DFT-r2SCAN gives monoclinic ordered Sc0.5In0.5N (P2/m) a harmonic average of the effective mass of holes over crystal directions of 0.620 m_e, a G_VRH of 118.9 GPa, a Hill-averaged Young's modulus of 297.3 GPa, a Voigt-Reuss-Hill Poisson ratio ν_VRH of 0.250 and a polycrystalline longitudinal sound velocity of 7.440 km/s.